Q: What does r2SCAN meta-GGA give for Mg6Sn2Ge [P-3m1]?
A: The pressure coefficient of the band gap dE_g/dP is -16.8 meV/GPa, the calculated band-gap deformation potential dE_g/d ln V is 0.82 eV, the calculated direct-gap volume deformation potential a<sub>V</sub> is -3.73 eV and the hydrostatic bulk modulus is 48.7 GPa.

Task: estimate the r2SCAN meta-GGA result for V<sub>2</sub>CoIr<sub>2</sub>CuAl<sub>2</sub> [P-4m2].
Answer: electric field gradient V<sub>zz</sub> at V -0.47 ×10²¹ V/m², electric field gradient asymmetry η at the vanadium nucleus 0.90, size of the V NMR quadrupolar coupling C<sub>Q</sub> 0.588 MHz, highest ν<sub>NQR</sub>(V) 0.115 MHz, electric field gradient V<sub>zz</sub> at Co 0.02 ×10²¹ V/m² and electric field gradient V<sub>zz</sub> at Cu -0.18 ×10²¹ V/m²

Task: estimate the r²SCAN+rVV10 result for CsHgPuS<sub>3</sub> [Cmcm].
Answer: average Bader volume per Cs atom 37.1 Å³, average Bader volume per Hg atom 22.7 Å³, average Bader volume per Pu atom 20.4 Å³ and average Bader volume per S atom 31.1 Å³

Q: What does r2SCAN meta-GGA give for Zr<sub>4</sub>Fe [I4/m]?
A: The unscreened plasma frequency is 3.26 eV, the rms Fermi velocity ⟨v_F²⟩^(1/2) is 2.73 ×10⁵ m/s, the resistivity–mean free path product (ρλ) is 13.7 ×10⁻¹⁶ Ω m², the smallest principal plasma frequency is 2.98 eV, the largest principal value of ω<sub>p</sub> is 3.76 eV and the ρλ along the most favorable axis is 10.6 ×10⁻¹⁶ Ω m².

Task: estimate the r2SCAN meta-GGA result for YZr<sub>2</sub>F<sub>11</sub> [Ibam].
Answer: conduction-band effective mass along a 1.8 m_e, b-axis electron effective mass 2.4 m_e and electron effective mass m<sub>e</sub>* along the c direction 43 m_e

Q: What does r²SCAN+U give for AcCrMoO<sub>6</sub> [P312]?
A: The energy separation between the spin-up and spin-down valence band maxima is 1.37 eV and the width of the fully spin-polarized energy window above the CBM is 0.19 eV.

Task: estimate the r²SCAN+U shifted to the HSE06 gap result for double perovskite La<sub>2</sub>CoIrO<sub>6</sub>.
Answer: calculated onset energy in excess of the band gap E<sub>g</sub> 0.08 eV, optical absorption edge at 10 μm⁻¹ (direct transitions only) 1.55 eV, α<sub>dir</sub>(589 nm) 3.2 per μm and photovoltaic efficiency limit of a 0.5 μm film from direct optical transitions 26.4 %

Q: What does r2SCAN meta-GGA give for Hf<sub>3</sub>Zr<sub>3</sub>VBi<sub>2</sub> [P-62m]?
A: The distance between the nearest zirconium and vanadium atoms is 2.68 Å, the distance between the nearest hafnium and vanadium atoms is 3.02 Å and the distance between the nearest zirconium and bismuth atoms is 3.05 Å.